SiSiSi* → Si<sub>2</sub>* + Si* on Ir(111) was studied in harmonic transition-state theory on RPBE//rev-vdW-DF2 (remark: an adsorbate's atoms are at most weakly bonded to each other; the barrier may be too low, as DFT didn't follow the whole path; a reactant or product has no intact minimum), where its base-10 logarithm of the forward reaction rate constant in s⁻¹ at 200 °C equals 8.6, its base-10 logarithm of the forward reaction rate constant in s⁻¹ at 300 °C equals 9.3 and its base-10 logarithm of the forward reaction rate constant in s⁻¹ at 400 °C equals 9.8. Within harmonic transition-state theory on rev-vdW-DF2, the reaction (CH3)3CNH2* → CH3C(CH3)CH3* + NH2* on N-terminated ε-TaN(10-11) (remark: this method missed its lab check on barriers; further bonds break past the saddle) is found to have a base-10 logarithm of the forward reaction rate constant in s⁻¹ at 200 °C of 2.8, a base-10 logarithm of the forward reaction rate constant in s⁻¹ at 300 °C of 4.7, a base-10 logarithm of the forward reaction rate constant in s⁻¹ at 400 °C of 6.1, a log10(k<sub>rev</sub>/s⁻¹) at 300 °C, per site at unit coverages of -4.4 and a log10 of the reaction probability per gas-surface collision at 300 °C of 0.0. the elementary step *O<sub>2</sub> → 2 *O on Rh(111) in the presence of 1.9 adsorbed EtCp per nm² (surface cell area 1.57 nm²) was studied in harmonic transition-state theory on rev-vdW-DF2 (remark: this method missed its lab check on clean surfaces' barriers), where its base-10 logarithm of the forward reaction rate constant in s⁻¹ at 200 °C equals 12.4, its base-10 logarithm of the forward reaction rate constant in s⁻¹ at 300 °C equals 12.5, its base-10 logarithm of the forward reaction rate constant in s⁻¹ at 400 °C equals 12.6 and its log10(k<sub>rev</sub>/s⁻¹) at 300 °C, per site at unit coverages equals -7.7. AlHF<sub>2</sub>* → AlF<sub>2</sub>* + H* on Ru(0001) was studied in harmonic transition-state theory on RPBE//rev-vdW-DF2, where its base-10 logarithm of the forward reaction rate constant in s⁻¹ at 200 °C equals 13.0, its base-10 logarithm of the forward reaction rate constant in s⁻¹ at 300 °C equals 13.1, its base-10 logarithm of the forward reaction rate constant in s⁻¹ at 400 °C equals 13.1, its log10(k<sub>rev</sub>/s⁻¹) at 300 °C, per site at unit coverages equals 12.8 and its log10 of the reaction probability per gas-surface collision at 300 °C equals 0.0. Within harmonic transition-state theory on r²SCAN+rVV10//rev-vdW-DF2, CH<sub>2</sub>N* → HCN* + H* on Cu(111) (remark: the same calculation in rev-vdW-DF2 missed its lab check on barriers) is found to have a base-10 logarithm of the forward reaction rate constant in s⁻¹ at 200 °C of 2.6, a base-10 logarithm of the forward reaction rate constant in s⁻¹ at 300 °C of 4.6, a base-10 logarithm of the forward reaction rate constant in s⁻¹ at 400 °C of 6.0 and a log10(k<sub>rev</sub>/s⁻¹) at 300 °C, per site at unit coverages of 7.6. Al(CH<sub>3</sub>)<sub>3</sub>I(a) + MoI<sub>3</sub>(a) → Al(CH<sub>3</sub>)<sub>2</sub>I(a) + Mo(CH<sub>3</sub>)I<sub>3</sub>(a) on a Mo(110) surface was studied in harmonic transition-state theory on RPBE//rev-vdW-DF2 (remark: an adsorbate has partly split; a pose with a barely broken bond is lower; a bond is so stretched that an adsorbate may be little more than its pieces; close to its periodic image, so may depend on the cell's size; the barrier may be far too high, as the path may not begin at the reactant's lowest pose; only an estimate, as no saddle converged; a reactant or product has no intact minimum), where its common logarithm of the rate constant of the forward reaction in s⁻¹ per site, at 200 °C and unit coverages equals 3.9, its common logarithm of the rate constant of the forward reaction in s⁻¹ per site, at 300 °C and unit coverages equals 5.3 and its common logarithm of the rate constant of the forward reaction in s⁻¹ per site, at 400 °C and unit coverages equals 6.4. ring opening of adsorbed cyclo[CCCHCHCH] to adsorbed CCHCHCHC on the mixed Al/Sc-terminated Al<sub>3</sub>Sc(111) surface was studied in harmonic transition-state theory on r²SCAN+rVV10//rev-vdW-DF2 (remark: the same calculation in rev-vdW-DF2 missed its lab check on barriers), where its base-10 logarithm of the forward reaction rate constant in s⁻¹ at 200 °C equals 1.5, its base-10 logarithm of the forward reaction rate constant in s⁻¹ at 300 °C equals 3.6, its base-10 logarithm of the forward reaction rate constant in s⁻¹ at 400 °C equals 5.2 and its log10 of the reverse rate constant in s⁻¹ at 300 °C equals 9.7. Within harmonic transition-state theory on r²SCAN+rVV10//rev-vdW-DF2, the MoSi<sub>2</sub>(10-11) surface reaction SiH<sub>2</sub>I<sub>2</sub>* → SiH<sub>2</sub>I* + I* (hexagonal crystal structure, Si-terminated slab) (remark: the same calculation in rev-vdW-DF2 missed its lab check on barriers; the surface itself rearranges) is found to have a base-10 logarithm of the forward reaction rate constant in s⁻¹ at 200 °C of 8.8, a base-10 logarithm of the forward reaction rate constant in s⁻¹ at 300 °C of 9.4, a base-10 logarithm of the forward reaction rate constant in s⁻¹ at 400 °C of 9.9, a log10(k<sub>rev</sub>/s⁻¹) at 300 °C, per site at unit coverages of -4.1 and a log10 of the reaction probability per gas-surface collision at 300 °C of -2.2. Within harmonic transition-state theory on RPBE//rev-vdW-DF2, CH<sub>3</sub>CH<sub>2</sub>CH<sub>2</sub>(a) → CH<sub>3</sub>CHCH<sub>2</sub>(a) + H(a) on the Si-terminated (10-12) face of TaSi<sub>2</sub> is found to have a base-10 logarithm of the forward reaction rate constant in s⁻¹ at 200 °C of 1.2, a base-10 logarithm of the forward reaction rate constant in s⁻¹ at 300 °C of 3.2, a base-10 logarithm of the forward reaction rate constant in s⁻¹ at 400 °C of 4.6 and a log10(k<sub>rev</sub>/s⁻¹) at 300 °C, per site at unit coverages of 7.7. Within harmonic transition-state theory on rev-vdW-DF2, the surface reaction CH<sub>3</sub>NC(CH<sub>3</sub>)NCH<sub>2</sub>_ads → CH<sub>3</sub>CNCH<sub>3</sub>_ads + CH<sub>2</sub>N_ads at the Al-terminated (001) surface of θ-CuAl<sub>2</sub> (remark: this method missed its lab check on barriers) is found to have a base-10 logarithm of the forward reaction rate constant in s⁻¹ at 200 °C of 2.9, a base-10 logarithm of the forward reaction rate constant in s⁻¹ at 300 °C of 4.5, a base-10 logarithm of the forward reaction rate constant in s⁻¹ at 400 °C of 5.7, a log10(k<sub>rev</sub>/s⁻¹) at 300 °C, per site at unit coverages of 4.1 and a log10 of the reaction probability per gas-surface collision at 300 °C of 0.0. the reaction cyclo[C(CHCH3)CHCHCHCH]* + O* → cyclo[C(CHCH2)CHCHCHCH]* + OH* on Ni(111) was studied in harmonic transition-state theory on RPBE//rev-vdW-DF2, where its common logarithm of the rate constant of the forward reaction in s⁻¹ per site, at 200 °C and unit coverages equals -0.6, its common logarithm of the rate constant of the forward reaction in s⁻¹ per site, at 300 °C and unit coverages equals 1.8, its common logarithm of the rate constant of the forward reaction in s⁻¹ per site, at 400 °C and unit coverages equals 3.5 and its log10(k<sub>rev</sub>/s⁻¹) at 300 °C, per site at unit coverages equals 3.9. CH<sub>3</sub>N(CH<sub>2</sub>)CH<sub>2</sub>CH<sub>2</sub>N(CH<sub>3</sub>)CH<sub>3</sub> ligand detachment from Ni(CH<sub>3</sub>N(CH<sub>2</sub>)CH<sub>2</sub>CH<sub>2</sub>N(CH<sub>3</sub>)CH<sub>3</sub>)Cl<sub>2</sub>* to give NiCl<sub>2</sub>* and CH<sub>3</sub>N(CH<sub>2</sub>)CH<sub>2</sub>CH<sub>2</sub>N(CH<sub>3</sub>)CH<sub>3</sub>* on the Al/Ni termination of NiAl(110) was studied in harmonic transition-state theory on RPBE//rev-vdW-DF2 (remark: the barrier may be far too high, as the path may not begin at the reactant's lowest pose), where its base-10 logarithm of the forward reaction rate constant in s⁻¹ at 200 °C equals 5.2, its base-10 logarithm of the forward reaction rate constant in s⁻¹ at 300 °C equals 6.4, its base-10 logarithm of the forward reaction rate constant in s⁻¹ at 400 °C equals 7.2 and its log10(k<sub>rev</sub>/s⁻¹) at 300 °C, per site at unit coverages equals 3.1. H<sub>2</sub>O* + I* → HI* + OH* on W(110) was studied in harmonic transition-state theory on rev-vdW-DF2 (remark: this method missed its lab check on barriers), where its common logarithm of the rate constant of the forward reaction in s⁻¹ per site, at 200 °C and unit coverages equals 0.7, its common logarithm of the rate constant of the forward reaction in s⁻¹ per site, at 300 °C and unit coverages equals 2.7, its common logarithm of the rate constant of the forward reaction in s⁻¹ per site, at 400 °C and unit coverages equals 4.0 and its log10(k<sub>rev</sub>/s⁻¹) at 300 °C, per site at unit coverages equals 11.6. Within harmonic transition-state theory on r²SCAN+rVV10//rev-vdW-DF2, Ta(CH<sub>3</sub>)Cl(ads) → TaCl(ads) + CH<sub>3</sub>(ads) on Al<sub>3</sub>Ta(110) with Al termination (remark: the same calculation in rev-vdW-DF2 missed its lab check on barriers; the saddle has no imaginary mode on a rigid slab) is found to have a base-10 logarithm of the forward reaction rate constant in s⁻¹ at 200 °C of 3.9, a base-10 logarithm of the forward reaction rate constant in s⁻¹ at 300 °C of 5.4, a base-10 logarithm of the forward reaction rate constant in s⁻¹ at 400 °C of 6.5 and a log10(k<sub>rev</sub>/s⁻¹) at 300 °C, per site at unit coverages of 8.3. the reaction CHCHCHCHC* → CCHCHCHC* + H* on Ni/Si-terminated NiSi(010) (axes b < a < c) was studied in harmonic transition-state theory on RPBE//rev-vdW-DF2 (remark: the surface itself rearranges), where its base-10 logarithm of the forward reaction rate constant in s⁻¹ at 200 °C equals 2.2, its base-10 logarithm of the forward reaction rate constant in s⁻¹ at 300 °C equals 4.3, its base-10 logarithm of the forward reaction rate constant in s⁻¹ at 400 °C equals 5.7 and its log10(k<sub>rev</sub>/s⁻¹) at 300 °C, per site at unit coverages equals 10.6. Within harmonic transition-state theory on optB88-vdW//rev-vdW-DF2, the reaction Al(Me-amd)(CH3)2* → Al(Me-amd)(CH3)* + CH3* on Co(0001) (Me-amd: N,N'-dimethylacetamidinate) (remark: the same calculation in rev-vdW-DF2 missed its lab check on barriers; an earlier saddle may be higher; only an estimate, as no saddle converged) is found to have a base-10 logarithm of the forward reaction rate constant in s⁻¹ at 200 °C of 6.7, a base-10 logarithm of the forward reaction rate constant in s⁻¹ at 300 °C of 7.6, a base-10 logarithm of the forward reaction rate constant in s⁻¹ at 400 °C of 8.3, a log10(k<sub>rev</sub>/s⁻¹) at 300 °C, per site at unit coverages of 3.8 and a log10 of the reaction probability per gas-surface collision at 300 °C of 0.0. Within harmonic transition-state theory on optB88-vdW//rev-vdW-DF2, the reaction AlCpI2* → AlI2* + (Cp)* on Al/Ir-terminated IrAl(110) (remark: the same calculation in rev-vdW-DF2 missed its lab check on barriers; further bonds break past the saddle) is found to have a base-10 logarithm of the forward reaction rate constant in s⁻¹ at 200 °C of 6.2, a base-10 logarithm of the forward reaction rate constant in s⁻¹ at 300 °C of 7.5, a base-10 logarithm of the forward reaction rate constant in s⁻¹ at 400 °C of 8.4, a log10(k<sub>rev</sub>/s⁻¹) at 300 °C, per site at unit coverages of 8.4 and a log10 of the reaction probability per gas-surface collision at 300 °C of 0.0. Within harmonic transition-state theory on rev-vdW-DF2, the reaction Mo(NH2)I2* → Mo(NH2)I* + I* on Mo/N-terminated β-Mo2N(001) (remark: this method missed its lab check on barriers; the program warned about an electronic state) is found to have a base-10 logarithm of the forward reaction rate constant in s⁻¹ at 200 °C of 10.1, a base-10 logarithm of the forward reaction rate constant in s⁻¹ at 300 °C of 10.5, a base-10 logarithm of the forward reaction rate constant in s⁻¹ at 400 °C of 10.8 and a log10(k<sub>rev</sub>/s⁻¹) at 300 °C, per site at unit coverages of 5.9.